Computed values

Rb2Pd3PtO6 in R-3m, No. 166; r2SCAN meta-GGA (remark: with a line 84% as strong at 487 cm⁻¹); frequency ω of the phonon with the highest infrared intensity 558 1/cm
Mg2In in P-62m, No. 189; phonons alone in PBEsol, at 300 K; electronic mean free path ℓ at T = 300 K 11.6 nm
tetragonal BaO2; HSE06 hybrid DFT; calculated bandgap 3.82 eV
LiGaTeCl2 in Pmn2_1, No. 31; r2SCAN meta-GGA; r2SCAN electronic dielectric constant 4.34